Simulation summary

Within DD-RSH-CAM, a vanadium atom occupying a lead lattice site in macedonite (lead titanate) is found to have a distance between V and its nearest neighbor O in the -1 charge state of 2.01 Å and a displacement of V from the lattice site in charge state -1 of 0.83 Å.